With r2SCAN+U shifted to the HSE06 gap, we obtain for Ce1 Cl6 In1 Sr1 (space group P-31c, no. 163) a refractive index n (λ → ∞) of 1.65, an ε∞ of 2.72, a refractive index n (λ = 589 nm) of 1.67, a Δn(λ → ∞) of 0.024, a 589 nm birefringence of 0.025 and a reciprocal dispersive power of 42.
Calculations on Na1 P1 Pd1 S4 (space group I4/mcm, no. 140) with r2SCAN shifted to the HSE06 gap yield a refractive index n (λ → ∞) of 2.27, an ε∞ of 5.17, a refractive index n (λ = 589 nm) of 2.44, a Δn(λ → ∞) of 0.537, a 589 nm birefringence of 0.719 and an E_onset (direct absorption, α = 1/μm) of 3.10 eV.
With r2SCAN shifted to the HSE06 gap, we obtain for Ag1 Ge1 Rh1 S4 (space group Imma, no. 74) a refractive index n (λ → ∞) of 3.24, an ε∞ of 10.5, a refractive index n (λ = 589 nm) of 4.01, a Δn(λ → ∞) of 0.080, a 589 nm birefringence of 0.195 and an E_onset (direct absorption, α = 1/μm) of 1.70 eV.
Calculations on CsBiGeTe3 (space group P21/m) with r2SCAN shifted to the HSE06 gap + spin-orbit coupling yield a refractive index n (λ → ∞) of 3.56, an ε∞ of 12.7, a refractive index n (λ = 589 nm) of 3.82, a Δn(λ → ∞) of 0.977, a 589 nm birefringence of 0.572 and an E_onset (direct absorption, α = 1/μm) of 1.10 eV.
Calculations on SrGa2P2 (space group R-3m) with r2SCAN shifted to the HSE06 gap yield a refractive index n (λ → ∞) of 3.22, an ε∞ of 10.4, a refractive index n (λ = 589 nm) of 3.79, a Δn(λ → ∞) of 0.155, a 589 nm birefringence of 0.383 and an E_onset (direct absorption, α = 1/μm) of 1.37 eV.
With r2SCAN shifted to the HSE06 gap + spin-orbit coupling, we obtain for Rb3 Te4 Tl1 (space group Immm, no. 71) a refractive index n (λ → ∞) of 2.73, an ε∞ of 7.43, a refractive index n (λ = 589 nm) of 2.72, a Δn(λ → ∞) of 1.441, a 589 nm birefringence of 1.997 and an E_onset (direct absorption, α = 1/μm) of 0.67 eV.
Calculations on 2H-molybdenum sulfide selenide (space group P6_3mc, no. 186) with r2SCAN+rVV10 shifted to the HSE06 gap yield a refractive index n (λ → ∞) of 3.55, an ε∞ of 12.6, a refractive index n (λ = 589 nm) of 4.58, a Δn(λ → ∞) of 0.770, a 589 nm birefringence of 1.788 and an E_onset (direct absorption, α = 1/μm) of 1.96 eV.
With r2SCAN+rVV10 shifted to the HSE06 gap, we obtain for Pb(AsF6)2 (space group P-4m2) a refractive index n (λ → ∞) of 1.48, an ε∞ of 2.18, a refractive index n (λ = 589 nm) of 1.49, a Δn(λ → ∞) of 0.002, a 589 nm birefringence of 0.002 and a reciprocal dispersive power of 67.